Simulation summary

La2NBr3 (Ibam), at 3 GPa
functional: DFT (r2SCAN)
hole effective mass mh* harmonically averaged over directions: 0.837 m0

Ge2SiCN4O2 (P1)
functional: DFT-PBEsol
hole effective mass mh* harmonically averaged over directions: 1.584 m0

ZnCd2MgS4 (P3m1), -0.8% uniaxial strain along [11-20]
functional: DFT-PBEsol
hole effective mass mh* harmonically averaged over directions: 0.499 m0
E(ε) − E(0): 0.292 meV/atom
σ (uniaxial, tension positive): -0.445 GPa

SnSiO4 (P21212)
functional: DFT-PBEsol
remark: doubtful
hole effective mass mh* harmonically averaged over directions: 2.122 m0